formula	space group	case	functional	remark	result
Ni3Al	Pm-3m	interstitial N, under 1 bar each of NH3 and H2, if no compound forms	r2SCAN	not checked against measurements; run without spin, though r2SCAN would give the crystal moments; beyond the dilute limit, so only a formal value	log₁₀ solubility of N (N/host atomic ratio) at 800 °C -1.3
Mo3Si	Pm-3n	interstitial N, under 1 bar of N2, if no compound forms	RPBE on rescaled r2SCAN geometries	not checked against measurements	log₁₀ solubility of N (N/host atomic ratio) at 100 °C -39.1; log₁₀ solubility of N (N/host atomic ratio) at 400 °C -23.4; log₁₀ solubility of N (N/host atomic ratio) at 800 °C -16.0